{"formula": "SrFeZnGa2", "sg": "P4/mmm", "xc": "r2SCAN meta-GGA", "ρλ product along the least favorable axis [×10⁻¹⁶ Ω m²]": 158}
{"formula": "Y2Pt3CuAl4", "sg": "P-4m2", "xc": "r2SCAN meta-GGA", "ρλ product along the least favorable axis [×10⁻¹⁶ Ω m²]": 25.6}